[LDA] KI (potassium iodide) (#71), Se_I, under -2.25% of biaxial strain in the (110) plane, 1 in 16: total magnetic moment per cell = 1 Bohr magnetons, maximum local spin moment = 0.787 Bohr magnetons
[BLYP+D3] ordered Ge0.5Si0.5C (#160), (11-20) slab, 4.7 Å film, hydrogen-capped: E_vac − E_CBM = 1.7 eV
[PBEsol] YGaN2 (#115), neutral V_Ga, 32-atom cell: mean outward NN displacement Δr around the defect = 0.609 angstrom, largest atomic shift in the host crystal = 0.617 angstrom
[RPBE] HfMoN2 (#187), neutral V_Hf, 32-atom cell: electronic DOS in a window of about ±0.4 eV centered on the Fermi energy = 0.515 states/eV per atom
[PBE] B2 AlCo: mean atomic volume = 12 Å³ per atom
[r²SCAN] CoCu2Al (#99), Mn_Cu (next to 2 Al, 4 Co and 8 Cu), 1 in 16: electronic DOS in a window of about ±0.4 eV centered on the Fermi energy = 0.499 states/eV per atom, near-E_F spin polarization = -30.00 %, total magnetic moment per cell = 10.86 Bohr magnetons, maximum local spin moment = 3.547 Bohr magnetons
[PBEsol] GeSi2N4 (Cc), neutral N vacancy (site 1 of 4), 28-atom cell: mean outward NN displacement Δr around the defect = -0.077 angstrom, largest atomic shift in the host crystal = 0.343 angstrom
[WC] CdTeMoO6 (#113), 2D sheet, 1 layer: E_vac − E_CBM = 4.9 eV
[AM05] CsRbAg2F6 (#97): electronic DOS in a window of about ±0.4 eV centered on the Fermi energy = 0.257 states/eV per atom
[PBE0@PBE] CaF2 (calcium fluoride), film, in (010) orientation,, about 8 Å thick, with Cl for the outermost F: ionization energy = 8.2 eV
[PBE+D3(BJ)] ordered Cd0.75Zn0.25S (#215), In_Cd, 1 in 12 (remark: doubtful: it includes the strain energy of another functional's geometry): substitutional energy = 1.0 eV
[PW91] Si6Ge5Sn (#156), Al_Si (site 3 of 6), 16.7% Al: electronic DOS in a window of about ±0.4 eV centered on the Fermi energy = 0.147 states/eV per atom
[AM05] NiZrP2 (#129), (100) slab, 3.6 Å film (remark: doubtful: it includes the strain energy of another functional's geometry): surface formation energy = 1.8 J/m²
[PBE] ordered Ti0.5Zr0.5O2 (#4): volumetric mass density = 5.145 g cm⁻³, mean nearest-neighbour (NN) spacing = 1.993 angstrom, length of lattice vector a = 5.022 angstrom, unit cell dimension b = 5.083 angstrom, unit cell dimension c = 5.207 angstrom, lattice angle β of the conventional cell = 99.45 °; vs experiment: Ti0.5Zr0.5O2 (orthorhombic, Pbcn): density = 5.15 g/cm³ (theoretical density from unit cell)
[r²SCAN] BN (boron nitride) (#187), 2D sheet, 2 layers (remark: doubtful): ionization energy = 6.1 eV
[optB88-vdW] SnBiSbTe4 (#160), 2D sheet, 1 layer: cleavage energy = 0.4 J/m²